Computed values

| formula | symmetry | functional | average electron effective mass [m0] |
|---|---|---|---|
| Al2 Ge1 S4 | C2/m | DFT (r2SCAN) | 0.23 |